Computed values

- breaking of the silicon-silicon bond in Si(SiH₃)(OH)₂-SiH₃ (a molecular model of silicon) by the HF₂⁻ ion in water, 1 further explicit water, etchant at 1 mol/L, associative path: B3LYP-D4/C-PCM (remark: this method missed its lab check; with so few waters the barrier may be far off) free energy rise between the two structures that determine the ωB97M-V barrier (25 °C) 74.9 kJ/mol
- encounter complex in the gas-phase protolytic reaction of Ti(OH)₃Br with H₂O yielding Ti(OH)₄ and HBr, singlet: PW6B95-D3(BJ)//ωB97X-D3(BJ) (remark: not checked against measurements) 298 K enthalpy referenced to the isolated reactants -35.7 kJ/mol